Computed values

## krypton–palladium neutral-atom pair in isolation, pair energy minus the sum of the isolated-atom energies, lowest state found
scalar-relativistic CCSD(T) results
remark: not checked against measurements
interaction energy (1 Å apart): 188.4 eV
interaction energy (1.1 Å apart): 117.3 eV
interaction energy (1.2 Å apart): 74.33 eV
interaction energy (1.3 Å apart): 47.66 eV
interaction energy (1.4 Å apart): 30.65 eV
interaction energy (1.5 Å apart): 19.61 eV

## palladium–thallium neutral-atom pair in isolation, pair energy minus the sum of the isolated-atom energies, lowest state found
scalar-relativistic Hartree-Fock results
remark: not checked against measurements; lacks spin-orbit coupling, which matters here
interaction energy (1.8 Å apart): 9.862 eV
interaction energy (2 Å apart): 3.435 eV
interaction energy (2.2 Å apart): 0.778 eV
interaction energy (2.4 Å apart): -0.232 eV

## an isolated pair of neutral Na and Ca atoms, lowest electronic state found, relative to the separate atoms
scalar-relativistic Hartree-Fock results
remark: not checked against measurements
interaction energy (2.6 Å apart): 1.172 eV
interaction energy (2.8 Å apart): 0.702 eV
interaction energy (3 Å apart): 0.381 eV
interaction energy (3.25 Å apart): 0.136 eV

## yttrium–bismuth neutral-atom pair in isolation, pair energy minus the sum of the isolated-atom energies, lowest state found
scalar-relativistic PBE0 results
remark: not checked against measurements
interaction energy (0.35 Å apart): 10893.6 eV
interaction energy (0.4 Å apart): 7509.6 eV
interaction energy (0.45 Å apart): 5266.1 eV
interaction energy (0.5 Å apart): 3776.2 eV
interaction energy (0.6 Å apart): 2089.3 eV
interaction energy (0.7 Å apart): 1233.9 eV

## an isolated pair of neutral Kr and Cs atoms, lowest electronic state found, relative to the separate atoms
scalar-relativistic MP2 results
remark: not checked against measurements
interaction energy (1.5 Å apart): 51.27 eV
interaction energy (1.6 Å apart): 37.95 eV
interaction energy (1.8 Å apart): 21.03 eV
interaction energy (2 Å apart): 11.67 eV
interaction energy (2.2 Å apart): 6.411 eV
interaction energy (2.4 Å apart): 3.467 eV

## hydrogen–iodine neutral-atom pair in isolation, pair energy minus the sum of the isolated-atom energies, lowest state found
scalar-relativistic Hartree-Fock results
remark: not checked against measurements
interaction energy (1.2 Å apart): 1.080 eV
interaction energy (1.3 Å apart): -0.711 eV

## an isolated pair of neutral V and Ga atoms, lowest electronic state found, relative to the separate atoms
scalar-relativistic PBE0 results
remark: not checked against measurements
interaction energy (0.6 Å apart): 640.6 eV
interaction energy (0.7 Å apart): 374.0 eV
interaction energy (0.8 Å apart): 232.7 eV
interaction energy (0.9 Å apart): 149.0 eV
interaction energy (1 Å apart): 95.19 eV
interaction energy (1.1 Å apart): 60.60 eV

## phosphorus–tungsten neutral-atom pair in isolation, pair energy minus the sum of the isolated-atom energies, lowest state found
scalar-relativistic r2SCAN results
remark: not checked against measurements; lacks spin-orbit coupling, which matters here
interaction energy (0.9 Å apart): 192.8 eV
interaction energy (1 Å apart): 121.0 eV
interaction energy (1.1 Å apart): 76.51 eV
interaction energy (1.2 Å apart): 48.93 eV
interaction energy (1.3 Å apart): 30.48 eV
interaction energy (1.4 Å apart): 18.26 eV

## molybdenum–tantalum neutral-atom pair in isolation, pair energy minus the sum of the isolated-atom energies, lowest state found
scalar-relativistic MP2 results
remark: not checked against measurements; lacks spin-orbit coupling, which matters here; far from CCSD(T), as second order isn't enough
interaction energy (1.8 Å apart): -6.902 eV

## boron–iron neutral-atom pair in isolation, pair energy minus the sum of the isolated-atom energies, lowest state found
scalar-relativistic Hartree-Fock results
remark: not checked against measurements
interaction energy (1.4 Å apart): 3.544 eV
interaction energy (1.5 Å apart): 2.251 eV

## oxygen–rhenium neutral-atom pair in isolation, pair energy minus the sum of the isolated-atom energies, lowest state found
scalar-relativistic PBE0 results
remark: not checked against measurements
interaction energy (0.5 Å apart): 880.3 eV
interaction energy (0.6 Å apart): 477.9 eV
interaction energy (0.7 Å apart): 262.2 eV

## niobium–cesium neutral-atom pair in isolation, pair energy minus the sum of the isolated-atom energies, lowest state found
scalar-relativistic PBE0 results
remark: not checked against measurements
interaction energy (0.35 Å apart): 8583.0 eV
interaction energy (0.4 Å apart): 5905.3 eV
interaction energy (0.45 Å apart): 4250.5 eV
interaction energy (0.5 Å apart): 3162.8 eV
interaction energy (0.6 Å apart): 1818.5 eV
interaction energy (0.7 Å apart): 1059.2 eV